Compound, Symmetry, Theory, Remark, ΔH_mix relative to HfCoPt2 (P4/mmm) and HfFePt2 (P4/mmm) [meV per atom]
monoclinic Hf3FeCo2Pt6, "C2/m, monoclinic", r²SCAN+rVV10, doubtful: it includes the strain energy of another functional's geometry, 9.376